Within GGA-PBEsol, NbSrSbS<sub>6</sub> (P312) (uniaxial strain ∥ [0001]: +3%, transverse dimensions constant) is found to have a total energy per atom referenced to zero strain of 2.572 meV/atom and a longitudinal stress in uniaxial tension (+) or compression (−) of 1.124 GPa.
Within GFN1-xTB (tight binding), GeSi<sub>3</sub> (Pmn2<sub>1</sub>) ((001) in-plane biaxial strain of -0.75%) is found to have a minimum optical phonon frequency ω<sub>min</sub> at the Γ point (imaginary modes negative) of 80.90 1/cm.
Within GGA-PBEsol, PbCrO<sub>4</sub> (Cmmm) is found to have a theoretical density of 7.633 g/cm3, a mean nearest-neighbour distance of 1.948 angstrom, a lattice parameter a of 6.676 angstrom, a lattice constant b of 6.721 angstrom, a length of lattice vector c of 3.134 angstrom and an average Pb-site bond length (6 nearest neighbors) of 2.160 angstrom. When PbCrO4 (crocoite, P21/c) is measured, the density is 6.12 g/cm³.
gamma-MgH2 (Pbcn) was studied in GW (G0W0@PBEsol), where its calculated minimum direct band gap equals 5.613 eV.